formula & space group & case & method & result \\
\hline
Sr3MgY3S8 & R-3m & neutral C interstitial, 30-atom cell & PBEsol & density of states N(E) averaged over approximately EF ± 0.4 eV 0.183 states/eV per atom \\
In3Se4 & R-3m, No. 166 & Co atom occupying an In lattice site (3-fold site), 1 of 12 replaced & r2SCAN & density of states N(E) averaged over approximately EF ± 0.4 eV 0.177 states/eV per atom; spin polarization near the Fermi level -15.65 %; cell spin magnetic moment 2.728 μB; max. atomic spin moment ms 2.413 μB \\